| Formula | Case | Theory | Result |
|---|---|---|---|
| gaseous Ta(CF3)Cl4 | name: tetrachloro(trifluoromethyl)tantalum | ωB97X-D3(BJ) | Hirshfeld charge q(Ta) 0.59 e; net charge on the trifluoromethyl ligand from Hirshfeld population analysis -0.18 e; lowest Hirshfeld partial charge on any Cl atom -0.12 e; Hirshfeld charge of the most positive chlorine atom -0.08 e |
| gaseous TaH2F | name: fluorodihydridotantalum | ωB97X-D3(BJ) | Hirshfeld charge q(Ta) 0.54 e; q_Hirshfeld per H atom -0.16 e; Hirshfeld charge q(F) -0.22 e; Ta Hirshfeld spin population 1.94; per-atom H Hirshfeld spin population 0.03; F Hirshfeld spin population 0.01 |
| gaseous TaCl5(C2H4)⁻ | doublet, anion of: pentachloro(ethylene)tantalum | ωB97X-D3(BJ) | Hirshfeld charge q(Ta) 0.43 e; lowest Hirshfeld partial charge on any Cl atom -0.31 e; Hirshfeld charge of the most positive chlorine atom -0.24 e; net Hirshfeld charge on the ethylene ligand -0.07 e; Ta Hirshfeld spin population 0.61; lowest Hirshfeld spin population on a single Cl atom 0.00 |
| gaseous TaCl(OMe)⁺ | triplet, cation of: chloro(methoxo)tantalum | ωB97X-D3(BJ) | Hirshfeld charge q(Ta) 0.94 e; Hirshfeld charge q(Cl) -0.02 e; Hirshfeld partial charge on the methoxido ligand 0.09 e; Ta Hirshfeld spin population 1.93; Cl Hirshfeld spin population 0.05; Hirshfeld spin density on the methoxy group 0.02 |
| gaseous TaFCl3 | name: trichlorofluorotantalum | ωB97X-D3(BJ) | Hirshfeld charge q(Ta) 0.64 e; Hirshfeld charge q(F) -0.21 e; q_Hirshfeld per Cl atom -0.14 e; Ta Hirshfeld spin population 0.80; F Hirshfeld spin population 0.03; per-atom Cl Hirshfeld spin population 0.06 |
| gaseous TaCl4(SMe)⁺ | doublet, cation of: tetrachloro(methanethiolato)tantalum | ωB97X-D3(BJ) | Hirshfeld charge q(Ta) 0.64 e; lowest Hirshfeld partial charge on any Cl atom 0.00 e; Hirshfeld charge of the most positive chlorine atom 0.01 e; Hirshfeld charge on the methanethiolato ligand 0.36 e; Ta Hirshfeld spin population 0.01; lowest Hirshfeld spin population on a single Cl atom 0.01 |
| gaseous TaCl2Br⁻ | quartet, anion of: bromodichlorotantalum | ωB97X-D3(BJ) | Hirshfeld charge q(Ta) 0.06 e; q_Hirshfeld per Cl atom -0.35 e; Hirshfeld charge q(Br) -0.36 e; Ta Hirshfeld spin population 2.66; per-atom Cl Hirshfeld spin population 0.11; Br Hirshfeld spin population 0.12 |
| gaseous TaCl5(NMe3)⁻ | doublet, anion of: pentachloro(trimethylamine)tantalum | ωB97X-D3(BJ) | Hirshfeld charge q(Ta) 0.41 e; lowest Hirshfeld partial charge on any Cl atom -0.31 e; Hirshfeld charge of the most positive chlorine atom -0.24 e; Hirshfeld charge on the trimethylamine ligand 0.01 e; Ta Hirshfeld spin population 0.78; lowest Hirshfeld spin population on a single Cl atom 0.00 |
| gaseous TaCl3(OMe)⁺ | singlet, cation of: trichloro(methoxo)tantalum | ωB97X-D3(BJ) | Hirshfeld charge q(Ta) 0.84 e; q_Hirshfeld per Cl atom 0.01 e; Hirshfeld partial charge on the methoxido ligand 0.12 e |
| gaseous Ta(NH2)2⁻ | triplet, anion of: diamidotantalum | ωB97X-D3(BJ) | Hirshfeld charge q(Ta) -0.38 e; Hirshfeld charge per amido ligand -0.31 e; Ta Hirshfeld spin population 2.00; Hirshfeld spin population on each NH2 ligand 0.00 |
| gaseous Ta(SiCl3)Cl4⁻ | doublet, rearranged, anion of: tetrachloro(trichlorosilyl)tantalum | ωB97X-D3(BJ) | Hirshfeld charge q(Ta) 0.37 e; Ta Hirshfeld spin population 0.76 |
| gaseous Ta(NMe2)2 | name: bis(dimethylamido)tantalum | ωB97X-D3(BJ) | Hirshfeld charge q(Ta) 0.17 e; Hirshfeld group charge per coordinated dimethylamide -0.09 e; Ta Hirshfeld spin population 0.97; Hirshfeld spin on each dimethylamide ligand 0.01 |